Ca-La-Sn compound Ca2La3Sn3 in P63/mcm / DFT-r2SCAN (remark: doubtful: the average over energy may be far from the value at the Fermi level itself, and can even change the other way) / average DOS within approximately ±0.4 eV of the Fermi level 0.465 states/eV per atom
Ni1 S2 Te1 in R-3m, neutral missing Te atom, 28-atom supercell / TASK / average DOS within approximately ±0.4 eV of the Fermi level 0.585 states/eV per atom
Y-Ir-Zn compound Y2Ir3Zn in R-3m, neutral missing Y atom, 24-atom supercell / DFT-r2SCAN / average DOS within approximately ±0.4 eV of the Fermi level 0.726 states/eV per atom
scandium manganese iridium germanide (Sc3Mn2IrGe3) in Amm2 / DFT-r2SCAN / average DOS within approximately ±0.4 eV of the Fermi level 0.467 states/eV per atom / spin polarisation near the Fermi level -7.32 % / maximum atom-resolved spin moment 3.606 Bohr magnetons